Ti2AlB6 in P6/mmm | r²SCAN | ρ: 4.07 g/cm^3 | energy above the lowest-energy combination of other phases: 41 meV per atom | E_coh per atom: 6.29 eV per atom | electronic density of states at the Fermi level N(EF): 0.16 per eV per atom
Ti4NiAg4 in I4/mmm, tetragonal | r²SCAN | shear modulus μ: 43 GPa | elastic modulus (E): 114 GPa
KBe6IBr12 in R-3, rhombohedral | r2SCAN+rVV10 | bulk modulus B: 12 GPa
Nb3Al3C in Fd-3m | r²SCAN | atomic volume: 14.7 Å3/atom